Ca2NiPd [Immm, No. 71]
functional: DFT-HSE06
density of states within about 0.4 eV of the Fermi level: 0.340 states/eV per atom

SrPdAl3 [Fmm2, No. 42]
functional: HSE03
density of states within about 0.4 eV of the Fermi level: 0.395 states/eV per atom

Hf3TiSe5Te3 [P3m1, No. 156]
functional: DFT (LDA)
density of states within about 0.4 eV of the Fermi level: 0.308 states/eV per atom

Zr2Cu4SiGe3 [Amm2, No. 38]
functional: DFT-r2SCAN
density of states within about 0.4 eV of the Fermi level: 0.287 states/eV per atom
highest zone-centre vibration of the computed cell: 437.4 cm⁻¹
energy of mixing from ZrCu2Si2 and ZrCu2Ge2 in the I4/mmm structure: 1.827 meV/atom

CoNi3V2Si6 [Fmm2, No. 42]
functional: AM05
density of states within about 0.4 eV of the Fermi level: 0.552 states/eV per atom
energy of mixing from Co2VSi3 and Ni2VSi3 in the P-4m2 structure: -18.24 meV/atom

Fe6Co4NiPt [C2/m, No. 12]
functional: PBEsol+SOC
density of states within about 0.4 eV of the Fermi level: 1.004 states/eV per atom
largest spin moment on one atom: 2.707 μB
largest orbital moment on one atom, in size: 0.069 μB

CaCdCu4O6 [Pmm2, No. 25], +1.5% biaxial strain in the (100) plane
functional: DFT (LDA)
density of states within about 0.4 eV of the Fermi level: 0.289 states/eV per atom

InGaSbAs [P4/nmm, No. 129]
functional: HISS
remark: doubtful
density of states within about 0.4 eV of the Fermi level: 0.329 states/eV per atom